Formula; Space group; System; Method; Remark; Result
Cl on O's site in amorphous InGaZnO4 (cooled at 270 K/ps); -; at an O site originally bonded to Ga at 1.82 Å, Ga at 1.84 Å, In at 2.31 Å, Fermi level at the conduction band minimum, against ½Cl2 and ½O2; DFT-r2SCAN; "a learned potential made the glass; not checked against measurements; one site in one model; may include the glass's own relaxation"; formation energy (charge +1) 2.25 eV
HfSiO₄; #141; hafnium vacancy, net spin moment: 2 μB for charge +2, 1 μB for charge +1, metastable defect configuration for charge +1; DD-r2SCAN; such values missed their lab check; "vertical emission energy if radiative (electron capture at charge +2) 5.42 eV; vertical photoionization energy (electron release from charge +1) 8.50 eV; vertical emission energy if radiative (hole capture at charge +1) 0.09 eV; vertical photoionization energy (hole release from charge +2) 3.16 eV"
SiF₃I adsorbed on the Ni/Si termination of NiSi(111); -; -; rev-vdW-DF2; -; "zero-point energy change on adsorption 0.02 eV; net Bader charge on the adsorbate 0.00 e; work function change on adsorption (one adsorbate per 1.16 nm²) -0.07 eV; highest harmonic wavenumber of the adsorbate 949 cm-1"
(011̄2) facet of InF₃; -; reaction InI* + 2 F* → In vacancy + InF2I(g) at a top In atom (originally bonded to 6 F), simulation cell with a 1.17 nm² cross-section parallel to the surface; RPBE//r2SCAN+rVV10; not checked against measurements; desorption energy of the etch product 2.79 eV
formation of Mo(NH₂)* and HF* from Mo(NH₂)F* and H* on the (001) facet of β-Mo₂N terminated by both molybdenum and nitrogen; -; -; rev-vdW-DF2; this method puts whole depositions too far uphill; reaction energy (each species adsorbed separately) 2.21 eV
gaseous BiS⁻; -; triplet, anion of: bismuth monosulfide; ωB97M-V//ωB97X-D3(BJ); the singlet is spin-contaminated, so the true gap is probably about twice this; electronic energy of the singlet relative to the triplet 0.19 eV
gas-phase dissociation TiCl(NMe2)2⁻ → TiCl(NMe2) + NMe2⁻; -; -; ωB97M-V//ωB97X-D3(BJ); "not checked against measurements; a ground state's spin is unsure"; dissociation energy at 0 K 3.62 eV
transition state for gas-phase ligand exchange between SiBr₄ and BH₃ to give SiHBr₃ and BH₂Br; -; reaction path with spin multiplicity 1; ωB97X-D3(BJ); -; "magnitude of the imaginary frequency 95 cm-1; Si-B distance (additional bond between the two reactants) 2.35 Å; Si-B Mayer bond order (additional bond between the two reactants) 0.24; total Hirshfeld charge on the first reactant's atoms 0.13 e"
beta-Ga2O3; C2/m; Zr on Ga's site, on the 4i site with 6 O neighbours at a mean 2.00 Å, with the pure elements as reservoirs; DFT-HSE06; "a hybrid suits this metal reservoir poorly; not checked against measurements"; "formation energy with Fermi level in mid gap -4.85 eV; most stable charge with Fermi level in mid gap 1 e; formation energy with Fermi level at valence band top (charge +1) -6.97 eV"
zinc-blende BP; F-43m; -; r2SCAN + Boltzmann transport (3- and 4-phonon scattering); only informally compared with measurements; lattice thermal conductivity at 300 K (isotopically pure) 527 W/(m K)
fcc Ag Σ13(510)[001] STGB; -; -; DFT-r2SCAN; not checked against measurements; work of separation 1.60 J/m²
a 5-layer stack of WS2 in AbA CaC AbA BaB AbA stacking; -; sites lettered from the bottom, anions in capitals; rev-vdW-DF2 with spin-orbit coupling; not checked against measurements; "mean electrostatic potential at layer 2's atoms minus layer 1's (from the bottom) 68.0 mV; mean electrostatic potential at layer 3's atoms minus layer 2's (from the bottom) -60.3 mV; mean electrostatic potential at layer 4's atoms minus layer 3's (from the bottom) -1.0 mV; mean electrostatic potential at layer 5's atoms minus layer 4's (from the bottom) -8.2 mV"
m-ZrO₂; -; zirconium vacancy, charge -3, spin 1/2, about C1 symmetry, nucleus: Zr with 7 O at 2.06 to 2.28 Å, 4.08 Å from the atom with the most spin; DFT-HSE06; "this charge is never the stable one; the isotropic part lacks core polarization"; axial ⁹¹Zr hyperfine coupling b (A∥ = a + 2b) -2.86 MHz
RuH(PF₃)₂(ads) → Ru(PF₃)₂(ads) + H(ads) on the Ru(0001) surface; -; -; harmonic transition-state theory on rev-vdW-DF2; "this method missed its lab check on barriers; a bond is so stretched that an adsorbate may be little more than its pieces; a ligand is bound by another atom than usual"; "log10 of the forward rate constant in s⁻¹ (200 °C) 9.8; log10 of the forward rate constant in s⁻¹ (300 °C) 10.4; log10 of the forward rate constant in s⁻¹ (400 °C) 10.8"
m-HfO₂; -; complex formed by tin replacing hafnium and interstitial hydrogen, charge state -1; DFT-r2SCAN; -; Bader charge of Hf (one atom 4.2 Å from the defect's centre) 2.64 e
NH₃ on the 0.25 ML fcc-O (2×2) precovered Pt(111) surface; -; coverage 0.94 × 10¹⁴ cm⁻², molecular state; rev-vdW-DF2; not checked against measurements; adsorption energy (negative if bound) -1.25 eV
exchange reaction WOCl₄(g) + Al(C₂H₅)₃(g) → WO(C₂H₅)Cl₃(g) + Al(C₂H₅)₂Cl(g); -; -; ωB97X-D3(BJ); -; "activation entropy at 298 K and 1 bar (from separated reactants, singlet path) -200.2 J/(mol K); zero-point contribution to the activation enthalpy (from separated reactants, singlet path) 7.7 kJ/mol"
a-SiO₂ (4.1 OH/nm²); -; "Cl atom (in ClHHfO; bonded to Hf; accepting an H bond from O) of the adsorbed product of the step (O)2HfCl2* + H2O → (O)2HfCl(OH)* + HCl (earlier: HfCl4 binds at O-H and loses Cl as HCl, then the grafted group loses Cl as HCl to another O-H), coverage 0.69 × 10¹⁴ cm⁻²"; r2SCAN ΔSCF on r2SCAN+rVV10 geometries; "its lab check passed, but had no case like this; one small patch, and a learned potential made the glass; the surface is metastable, as it has a lower form; the product may have lower forms"; core-level Cl 2p3/2 binding energy (from the vacuum level of the adsorbate-free surface, calibrated to one measured line) 205.05 eV
aqueous [P(OH)4]⁺; -; tetrahedral, singlet; B3LYP-D4/C-PCM with no outer waters; -; bond length from P to hydroxide 1.544 Å
CH₃C(CH₂)(CH₃)NH₂(ads) → CH₃C(CH)(CH₃)NH₂(ads) + H(ads) on the Mo(110) surface; -; -; r2SCAN+rVV10//rev-vdW-DF2; the same calculation in rev-vdW-DF2 missed its lab check; activation barrier from the adsorbed reactant 0.45 eV
dissociation of adsorbed CH₃C(CH₂)OH into adsorbed CH₃C(CH)OH and adsorbed H on the Ru/Si-terminated (110) surface of CsCl-type RuSi; -; -; rev-vdW-DF2; this method missed its lab check; "activation barrier from the adsorbed reactant 0.95 eV; energy of the transition state relative to the gas-phase reactant 0.03 eV"
K replacing Pb at the 180° (100) DW in tetragonal-phase PbTiO₃; -; biaxially clamped to SrTiO₃ along a and b, defect charge state -1, located at (0, 0, 0) of the paraelectric parent cell, periodic wall area 65 Å² per defect, wall moved without bending; LDA on r2SCAN+rVV10 geometries; "not checked against measurements; may not be converged with the cell's length"; barrier for the same area of wall without the defect 0.360 eV
gas-phase ion-pair dissociation e⁻ + SnF₂Br₂ → SnFBr₂⁺ + F⁻ + e⁻; -; -; ωB97M-V//ωB97X-D3(BJ); not checked against measurements; thermochemical threshold energy at 0 K 9.91 eV
Rh(CH₂CHCH₂)(CO)₂* dissociation into Rh(CO)₂* and CH₂CHCH₂* on Rh(111); -; -; rev-vdW-DF2; "this method missed its lab check; DFT didn't follow the whole path"; "activation barrier from the adsorbed reactant 0.53 eV; energy of the transition state relative to the gas-phase reactant -2.73 eV"